Computed values

Compound; Case; Method; Remark; ¹⁷O C_Q [MHz]
amorphous InGaZnO4; O atom (bonded to 1 In, 1 Ga and 1 Zn at 1.84 to 2.05 Å), defect-free, quenched sample 3; HSE06 on r²SCAN geometries; "such values missed their lab check; a learned potential made the glass"; 5.43